| compound | case | theory | remark | result |
|---|---|---|---|---|
| dissociation of adsorbed CH3C(CH)CH3 into adsorbed CH3C(C)CH3 and an adsorbed H atom on Al-terminated γ-TiAl(110) | - | optB88-vdW//rev-vdW-DF2 | not checked against measurements | reaction energy with each species adsorbed separately -0.50 eV |
| loss of one F atom from adsorbed CH3F to the W(110) surface, leaving CH3* and F* | - | RPBE//rev-vdW-DF2 | not checked against measurements | reaction energy with each species adsorbed separately -1.87 eV |
| the reaction RuF5* + AlH2* → RuF4* + AlH2F* on Ru(0001) | - | optB88-vdW//rev-vdW-DF2 | this method puts whole depositions too far uphill | reaction energy with each species adsorbed separately -2.23 eV |
| splitting of Ir(C2H4)(CO)3* into co-products Ir(CO)3* and C2H4* on the (111) face of iridium | - | optB88-vdW//rev-vdW-DF2 | this method puts whole depositions too far uphill; a ligand is bound by another atom than usual | reaction energy with each species adsorbed separately -0.07 eV |
| splitting of SiH3SiH2* into co-products SiH3* and SiH2* on the (111) face of molybdenum | - | rev-vdW-DF2 | not checked against measurements | reaction energy with each species adsorbed separately -1.94 eV |
| PSG with a 1:8 P:Si atomic ratio (modeled as Si32P4O74) | reaction P=O + HF → P(F)-OH of one molecule with one P=O bond, site-averaged over 3 representative bonds | rev-vdW-DF2 on r2SCAN+rVV10 geometries | the same calculation in r2SCAN+rVV10 missed its lab check on reaction energies; the glass is a bond-switching model | reaction energy relative to the gas-phase molecule and the pristine glass (negative = exothermic) 0.08 eV |
| step in which adsorbed Co(CH2CHCH2) and adsorbed O react to give adsorbed Co(CH2CHCH) and adsorbed OH on Co(0001) | - | RPBE//rev-vdW-DF2 | this method puts whole depositions too far uphill | reaction energy with each species adsorbed separately 0.38 eV |
| step in which adsorbed NH3 and adsorbed I react to give adsorbed NH2 and adsorbed HI on Rh(111) | - | r2SCAN+rVV10//rev-vdW-DF2 | not checked against measurements; the slab's lower magnetic state isn't used | reaction energy with each species adsorbed separately 2.32 eV |